compound & space group & method & result \\
\hline
TiAlLaSrO6 & F-43m & B3LYP & theoretical smallest direct band-gap energy Eg,dir 4.73 eV; theoretical band gap in the presence of spin-orbit coupling 4.72 eV; calculated density 5.71 g cm⁻³; ΔE vs. competing phases 57 meV per atom \\
TaIrGe & F-43m & DFT-r2SCAN & mean atomic volume 17.9 Å³/atom \\
NiFe3NbSc & R3m & revTPSS & maximum atomic magnetic moment μ_max 1.56 μ_B; magnetisation μ0M 0.00 T; modulus of the electron spin polarization P(EF) 0.00 %; energy gain of the FM state over the most stable alternative spin configuration -29 meV per magnetic atom \\
Ni2O2·H2O & P-1 & r2SCAN+U+rVV10 & ΔHf -1.09 eV atom⁻¹ \\
HfPd2CoO6 & P-1 & r2SCAN+U & calculated density 8.02 g cm⁻³ \\
MnGeO4 & I41md & r2SCAN+U & magnetic moment per atom 0.00 Bohr magnetons per atom \\
VTiCa2N4 & P21/m & DFT-r2SCAN & magnetic moment per atom 0.00 Bohr magnetons per atom \\
Au3RhSb2 & P21/m & r2SCAN+rVV10 & mean atomic volume 19.9 Å³/atom \\